Relaxed structures from a DFT study of the reaction TaCl5 → TaCl4* + Cl* (dissociative adsorption) on bare Ta(110)

They can include metastable forms and reference structures, such as a clean host or a free molecule. Learned potentials proposed many of the starting structures, and made any amorphous part.

A slab (Cl5Ta65), relaxed in r2SCAN+rVV10 with the first 32 atoms held:
70
Lattice="11.4097 0 0 -3.8032 10.7572 0 0 0 27.5" pbc="T T F"
Ta 0.951 1.345 6
Ta 3.803 1.345 6
Ta 6.656 1.345 6
Ta 9.508 1.345 6
Ta 0 4.034 6
Ta 2.852 4.034 6
Ta 5.705 4.034 6
Ta 8.557 4.034 6
Ta -0.951 6.723 6
Ta 1.902 6.723 6
Ta 4.754 6.723 6
Ta 7.606 6.723 6
Ta -1.902 9.412 6
Ta 0.951 9.412 6
Ta 3.803 9.412 6
Ta 6.656 9.412 6
Ta 0 0 8.329
Ta 2.852 0 8.329
Ta 5.705 0 8.329
Ta 8.557 0 8.329
Ta -0.951 2.689 8.329
Ta 1.902 2.689 8.329
Ta 4.754 2.689 8.329
Ta 7.606 2.689 8.329
Ta -1.902 5.379 8.329
Ta 0.951 5.379 8.329
Ta 3.803 5.379 8.329
Ta 6.656 5.379 8.329
Ta -2.852 8.068 8.329
Ta 0 8.068 8.329
Ta 2.852 8.068 8.329
Ta 5.705 8.068 8.329
Ta 0.96 1.354 10.624
Ta 0 4.034 10.594
Ta 2.846 4.022 10.624
Ta 5.705 4.034 10.646
Ta 8.564 4.046 10.624
Ta -0.96 6.714 10.624
Ta -1.902 9.413 10.646
Ta 3.807 1.342 10.652
Ta 9.507 1.343 10.655
Ta 6.647 1.359 10.666
Ta 1.903 6.725 10.655
Ta 4.763 6.709 10.666
Ta 7.602 6.726 10.652
Ta 0.934 9.416 10.666
Ta 3.803 9.413 10.651
Ta 6.672 9.409 10.666
Ta 0.069 0.043 12.911
Ta 2.786 0.032 12.897
Ta 8.622 0.093 12.901
Ta -0.916 2.738 12.859
Ta 1.899 2.691 12.894
Ta 4.702 2.741 12.896
Ta 7.625 2.77 12.91
Ta 0.915 5.33 12.859
Ta 3.785 5.3 12.911
Ta 6.707 5.327 12.896
Ta -1.898 5.377 12.895
Ta -2.787 8.037 12.896
Ta -0.069 8.024 12.911
Ta 2.787 7.976 12.9
Ta 5.667 0.027 12.973
Ta 5.742 8.041 12.974
Cl 7.064 1.156 14.883
Cl 4.343 6.914 14.884
Cl 1.264 9.091 14.883
Ta 3.802 9.414 14.926
Cl 6.339 9.735 14.884
Cl 3.799 9.415 17.304

A slab (Cl5Ta65), relaxed in r2SCAN+rVV10 with the first 32 atoms held:
70
Lattice="11.4097 0 0 -3.8032 10.7572 0 0 0 27.5" pbc="T T F"
Ta 0.951 1.345 6
Ta 3.803 1.345 6
Ta 6.656 1.345 6
Ta 9.508 1.345 6
Ta 0 4.034 6
Ta 2.852 4.034 6
Ta 5.705 4.034 6
Ta 8.557 4.034 6
Ta -0.951 6.723 6
Ta 1.902 6.723 6
Ta 4.754 6.723 6
Ta 7.606 6.723 6
Ta -1.902 9.412 6
Ta 0.951 9.412 6
Ta 3.803 9.412 6
Ta 6.656 9.412 6
Ta 0 0 8.329
Ta 2.852 0 8.329
Ta 5.705 0 8.329
Ta 8.557 0 8.329
Ta -0.951 2.689 8.329
Ta 1.902 2.689 8.329
Ta 4.754 2.689 8.329
Ta 7.606 2.689 8.329
Ta -1.902 5.379 8.329
Ta 0.951 5.379 8.329
Ta 3.803 5.379 8.329
Ta 6.656 5.379 8.329
Ta -2.852 8.068 8.329
Ta 0 8.068 8.329
Ta 2.852 8.068 8.329
Ta 5.705 8.068 8.329
Ta 0.959 1.354 10.623
Ta 0 4.034 10.594
Ta 2.846 4.022 10.624
Ta 5.705 4.034 10.646
Ta 8.564 4.046 10.625
Ta -0.96 6.714 10.624
Ta -1.901 9.413 10.647
Ta 3.807 1.342 10.652
Ta 9.507 1.343 10.655
Ta 6.647 1.359 10.667
Ta 1.903 6.725 10.655
Ta 4.763 6.71 10.667
Ta 7.603 6.726 10.652
Ta 0.935 9.416 10.667
Ta 3.803 9.413 10.652
Ta 6.672 9.409 10.666
Ta 0.069 0.042 12.909
Ta 2.787 0.032 12.896
Ta 8.622 0.092 12.9
Ta -0.914 2.738 12.859
Ta 1.898 2.69 12.892
Ta 4.702 2.741 12.895
Ta 7.625 2.769 12.911
Ta 0.916 5.329 12.859
Ta 3.786 5.3 12.909
Ta 6.709 5.327 12.896
Ta -1.897 5.376 12.896
Ta -2.786 8.036 12.896
Ta -0.069 8.025 12.912
Ta 2.787 7.977 12.901
Ta 5.666 0.028 12.974
Ta 5.743 8.04 12.974
Cl 7.067 1.152 14.885
Cl 4.342 6.913 14.884
Cl 1.267 9.091 14.885
Ta 3.804 9.413 14.927
Cl 6.34 9.737 14.884
Cl 3.805 9.408 17.305

A slab (Cl5Ta65), relaxed in r2SCAN+rVV10 with the first 32 atoms held:
70
Lattice="11.4097 0 0 -3.8032 10.7572 0 0 0 27.5" pbc="T T F"
Ta 0.951 1.345 6
Ta 3.803 1.345 6
Ta 6.656 1.345 6
Ta 9.508 1.345 6
Ta 0 4.034 6
Ta 2.852 4.034 6
Ta 5.705 4.034 6
Ta 8.557 4.034 6
Ta -0.951 6.723 6
Ta 1.902 6.723 6
Ta 4.754 6.723 6
Ta 7.606 6.723 6
Ta -1.902 9.412 6
Ta 0.951 9.412 6
Ta 3.803 9.412 6
Ta 6.656 9.412 6
Ta 0 0 8.329
Ta 2.852 0 8.329
Ta 5.705 0 8.329
Ta 8.557 0 8.329
Ta -0.951 2.689 8.329
Ta 1.902 2.689 8.329
Ta 4.754 2.689 8.329
Ta 7.606 2.689 8.329
Ta -1.902 5.379 8.329
Ta 0.951 5.379 8.329
Ta 3.803 5.379 8.329
Ta 6.656 5.379 8.329
Ta -2.852 8.068 8.329
Ta 0 8.068 8.329
Ta 2.852 8.068 8.329
Ta 5.705 8.068 8.329
Ta 6.637 1.357 10.615
Ta 9.563 1.408 10.572
Ta -0.011 4.018 10.64
Ta 3.754 9.348 10.571
Ta 6.683 9.407 10.618
Ta 0.959 1.328 10.658
Ta 3.795 1.346 10.659
Ta 2.843 4.025 10.655
Ta 5.697 4.041 10.655
Ta 8.544 4.037 10.66
Ta -0.954 6.742 10.653
Ta 1.899 6.741 10.718
Ta 4.761 6.719 10.672
Ta 7.607 6.718 10.657
Ta -1.894 9.423 10.657
Ta 0.937 9.44 10.682
Ta 4.753 10.744 12.56
Ta 3.814 5.364 12.838
Ta 9.485 5.408 12.825
Ta 2.855 0.004 12.898
Ta 1.845 2.672 12.88
Ta 4.737 2.712 12.893
Ta 6.64 5.373 12.903
Ta -2.835 8.079 12.882
Ta 0.003 8.112 12.918
Ta 7.529 2.667 12.954
Ta 10.457 2.687 12.982
Ta 0.888 5.285 12.971
Ta 5.763 8.081 12.976
Ta 5.731 0.088 13.111
Ta 2.923 8.156 13.055
Ta 7.583 10.714 13.109
Cl 1.445 6.971 14.788
Ta 8.587 0.04 15.008
Cl 8.882 2.509 15.214
Cl 4.561 8.321 15.29
Cl 6.214 0.062 15.631
Cl 7.146 10.698 15.614

A slab (Cl5Ta65), relaxed in r2SCAN+rVV10 with the first 32 atoms held:
70
Lattice="11.4097 0 0 -3.8032 10.7572 0 0 0 27.5" pbc="T T F"
Ta 0.951 1.345 6
Ta 3.803 1.345 6
Ta 6.656 1.345 6
Ta 9.508 1.345 6
Ta 0 4.034 6
Ta 2.852 4.034 6
Ta 5.705 4.034 6
Ta 8.557 4.034 6
Ta -0.951 6.723 6
Ta 1.902 6.723 6
Ta 4.754 6.723 6
Ta 7.606 6.723 6
Ta -1.902 9.412 6
Ta 0.951 9.412 6
Ta 3.803 9.412 6
Ta 6.656 9.412 6
Ta 0 0 8.329
Ta 2.852 0 8.329
Ta 5.705 0 8.329
Ta 8.557 0 8.329
Ta -0.951 2.689 8.329
Ta 1.902 2.689 8.329
Ta 4.754 2.689 8.329
Ta 7.606 2.689 8.329
Ta -1.902 5.379 8.329
Ta 0.951 5.379 8.329
Ta 3.803 5.379 8.329
Ta 6.656 5.379 8.329
Ta -2.852 8.068 8.329
Ta 0 8.068 8.329
Ta 2.852 8.068 8.329
Ta 5.705 8.068 8.329
Ta 0.972 1.349 10.615
Ta 6.631 1.369 10.637
Ta 9.569 1.418 10.565
Ta -0.009 4.024 10.635
Ta 3.741 9.33 10.561
Ta 3.802 1.343 10.654
Ta 2.85 4.02 10.658
Ta 5.7 4.048 10.654
Ta 8.539 4.044 10.657
Ta -0.958 6.73 10.654
Ta 1.893 6.725 10.706
Ta 4.755 6.718 10.677
Ta 7.612 6.718 10.681
Ta -1.895 9.417 10.659
Ta 0.931 9.428 10.678
Ta 6.674 9.401 10.657
Ta 4.705 10.738 12.519
Ta 3.822 5.356 12.837
Ta 9.476 5.393 12.84
Ta 2.869 0.01 12.889
Ta 0.018 0.053 12.909
Ta 1.84 2.667 12.9
Ta 4.749 2.709 12.882
Ta 6.654 5.362 12.922
Ta -2.825 8.06 12.933
Ta -0.045 8.112 12.912
Ta 10.46 2.647 13.014
Ta 7.568 2.695 12.957
Ta 0.902 5.276 12.958
Ta 2.885 8.136 13.045
Ta 5.704 0.056 13.124
Ta 5.706 8.049 13.066
Cl 1.315 6.976 14.781
Ta 4.816 10.598 14.932
Cl 7.149 9.472 15.008
Cl 9.07 2.292 15.233
Cl 4.297 8.179 15.279
Cl 6.29 0.272 15.61

A slab (Cl5Ta65), relaxed in r2SCAN+rVV10 with the first 32 atoms held:
70
Lattice="11.4097 0 0 -3.8032 10.7572 0 0 0 27.5" pbc="T T F"
Ta 0.951 1.345 6
Ta 3.803 1.345 6
Ta 6.656 1.345 6
Ta 9.508 1.345 6
Ta 0 4.034 6
Ta 2.852 4.034 6
Ta 5.705 4.034 6
Ta 8.557 4.034 6
Ta -0.951 6.723 6
Ta 1.902 6.723 6
Ta 4.754 6.723 6
Ta 7.606 6.723 6
Ta -1.902 9.412 6
Ta 0.951 9.412 6
Ta 3.803 9.412 6
Ta 6.656 9.412 6
Ta 0 0 8.329
Ta 2.852 0 8.329
Ta 5.705 0 8.329
Ta 8.557 0 8.329
Ta -0.951 2.689 8.329
Ta 1.902 2.689 8.329
Ta 4.754 2.689 8.329
Ta 7.606 2.689 8.329
Ta -1.902 5.379 8.329
Ta 0.951 5.379 8.329
Ta 3.803 5.379 8.329
Ta 6.656 5.379 8.329
Ta -2.852 8.068 8.329
Ta 0 8.068 8.329
Ta 2.852 8.068 8.329
Ta 5.705 8.068 8.329
Ta 3.788 1.336 10.628
Ta 0.946 1.355 10.609
Ta 6.657 1.357 10.629
Ta 9.514 1.355 10.612
Ta -0.002 4.037 10.632
Ta 2.842 4.037 10.639
Ta -0.961 6.72 10.621
Ta 1.882 6.732 10.643
Ta 4.756 6.724 10.634
Ta -1.896 9.425 10.647
Ta 5.716 4.023 10.662
Ta 8.561 4.031 10.658
Ta 7.622 6.716 10.667
Ta 0.95 9.418 10.687
Ta 3.781 9.428 10.67
Ta 6.642 9.412 10.664
Ta 2.819 0.043 12.921
Ta 0.021 0.062 12.872
Ta 5.697 0.122 12.939
Ta 8.563 0.067 12.908
Ta 4.724 2.635 12.887
Ta 7.659 2.637 12.897
Ta 1.835 2.676 12.88
Ta 10.453 2.679 12.883
Ta 3.723 5.339 12.871
Ta -1.822 5.351 12.882
Ta 0.93 5.404 12.893
Ta -0.082 8.025 12.936
Ta -2.83 8.086 12.9
Ta 5.721 8.134 12.892
Ta 6.717 5.326 12.97
Ta 2.852 8.015 12.981
Cl 0.644 9.621 14.755
Cl 5.245 4.288 14.888
Cl 7.092 7.064 14.9
Cl 4.274 9.249 14.883
Ta 4.547 6.723 14.983
Cl 3.162 6.577 16.847

A slab (Cl5Ta65), relaxed in r2SCAN+rVV10 with the first 32 atoms held:
70
Lattice="11.4097 0 0 -3.8032 10.7572 0 0 0 27.5" pbc="T T F"
Ta 0.951 1.345 6
Ta 3.803 1.345 6
Ta 6.656 1.345 6
Ta 9.508 1.345 6
Ta 0 4.034 6
Ta 2.852 4.034 6
Ta 5.705 4.034 6
Ta 8.557 4.034 6
Ta -0.951 6.723 6
Ta 1.902 6.723 6
Ta 4.754 6.723 6
Ta 7.606 6.723 6
Ta -1.902 9.412 6
Ta 0.951 9.412 6
Ta 3.803 9.412 6
Ta 6.656 9.412 6
Ta 0 0 8.329
Ta 2.852 0 8.329
Ta 5.705 0 8.329
Ta 8.557 0 8.329
Ta -0.951 2.689 8.329
Ta 1.902 2.689 8.329
Ta 4.754 2.689 8.329
Ta 7.606 2.689 8.329
Ta -1.902 5.379 8.329
Ta 0.951 5.379 8.329
Ta 3.803 5.379 8.329
Ta 6.656 5.379 8.329
Ta -2.852 8.068 8.329
Ta 0 8.068 8.329
Ta 2.852 8.068 8.329
Ta 5.705 8.068 8.329
Ta 9.515 1.369 10.635
Ta 2.839 4.021 10.643
Ta 7.562 6.649 10.569
Ta -0.936 6.702 10.615
Ta 1.902 6.706 10.634
Ta 6.628 9.435 10.636
Ta -1.854 9.488 10.574
Ta 0.933 1.348 10.657
Ta 3.788 1.34 10.666
Ta 6.657 1.359 10.653
Ta 0.003 4.02 10.66
Ta 5.711 4.043 10.673
Ta 8.578 4.033 10.661
Ta 4.746 6.736 10.677
Ta 0.96 9.408 10.694
Ta 3.793 9.416 10.695
Ta 8.534 8.066 12.549
Ta 5.688 0.071 12.896
Ta 8.592 0.081 12.913
Ta 1.897 2.626 12.88
Ta 4.728 2.681 12.913
Ta 10.447 2.684 12.892
Ta 7.57 2.765 12.864
Ta 0.988 5.365 12.882
Ta 3.801 5.359 12.852
Ta -0.016 7.989 12.947
Ta 2.802 7.981 12.933
Ta 6.68 5.429 12.994
Ta 5.699 8.097 12.986
Ta -0.951 10.737 12.995
Ta -1.857 5.412 13.112
Ta 7.57 10.743 13.113
Cl 3.513 9.594 14.737
Ta -2.841 8.069 14.996
Cl -0.608 9.213 15.206
Cl 6.352 6.921 15.251
Cl -1.908 5.898 15.616
Cl 7.651 10.246 15.619
